the reaction cod* → cyclo[CCH2CH2CHCHCH2CH2CH]* + H* on Rh(211), cod: 1,5-cyclooctadiene
functional: optB88-vdW//rev-vdW-DF2
remark: not checked against measurements
reaction energy with each species adsorbed separately: -0.05 eV

amorphous multicomponent oxide with In, Ga and Zn cations in a mole ratio of 2:2:1, O atom (bonded to 1 In, 2 Ga and 1 Zn; to 1 In and 2 Ga without the defect; 2.98 Å from the defect) at interstitial H (charge -1; as H on metal; nearest metals Zn at 1.8 Å, In at 1.8 Å, Ga at 2.5 Å, Ga at 3.1 Å and In at 3.2 Å)
functional: r²SCAN
remark: not checked against measurements; a learned potential made the glass; usually not the lowest form at this charge; without the cell's charged background, about 0.2 eV higher per unit of positive charge; with the core hole its sign may differ
initial-state oxygen 1s core-electron binding energy minus its mean value in the film without defects: -0.10 eV
O 1s binding energy shift in the initial-state approximation, relative to the same atom without the defect: -0.12 eV